Computed values

## Si2ON2 (Cmc21), iron interstitial
G0W0@r2SCAN + r2SCAN relaxation energies results
remark: a lower state may be missing; less sure for a partly filled d or f shell; the host's gap may be too narrow; not converged with the cell's size; not checked against measurements
(-/2-) double acceptor level above the valence band: 6.13 eV

## gas-phase CO⁺ formation via e⁻ + Ru(CO)4(OH2) → Ru(CO)3(OH2) + CO⁺ + 2e⁻
ωB97M-V//ωB97X-D3(BJ) results
remark: not checked against measurements
thermochemical threshold at 0 K: 15.23 eV